Computed values

Task: estimate the PBE+D3(BJ) result for a rutile O$_2$Sn(1 0 0) slab (P4$_2$/mnm) (12.1 Å film).
Answer: electron affinity (EA) 6.97 eV
Experimentally, O2Sn (P42/mnm) has an electron affinity of 4.8 eV.

Q: What does DFT-PBEsol give for a GaSb(1 1 0) slab (10.8 Å film)?
A: The electron affinity (EA) is 4.08 eV.
As measured, the (110) surface of GaSb (F-43m) has an electron affinity of 4.06 eV (single crystal, (110) face, photoelectric threshold minus gap).

Q: What does DFT (LDA) give for a 2D sheet of SSe$_3$Sn$_2$ (Cm) (1 layer) (remark: doubtful)?
A: The electron affinity (EA) is 5.50 eV.

Task: estimate the hybrid DFT (HSE06) result for a 2D sheet of GaS (R$\bar{3}$m) (4 layers).
Answer: electron affinity (EA) 3.61 eV

Task: estimate the LAK result for the (010) surface of Sn2Ge2SeTe3 (Cm) (10.8 Å film).
Answer: electron affinity (EA) 3.94 eV

Task: estimate the DFT-PBEsol result for an AlGaO$_6$W(1 0 0) slab (P$\bar{4}$2$_1$m) (9.2 Å film).
Answer: electron affinity (EA) 6.18 eV

Q: What does hybrid DFT (HSE06) give for the (110) surface of CdHgSe2 (Pmn21) (11.4 Å film)?
A: The electron affinity (EA) is 4.54 eV.

Q: What does DFT-PBE give for a β-AlGaO$_3$(0 0 1) slab (11.1 Å film)?
A: The electron affinity (EA) is 4.89 eV.